Simulation summary

According to HSE03, the (11-20) surface of PbSnSe2 in R-3m (4.3 Å film) has an electron affinity of 3.3 eV. At the DFT (LDA) level, the (110) surface plane of CsKO in F-43m (4.7 Å slab) shows an electron affinity of 1.4 eV.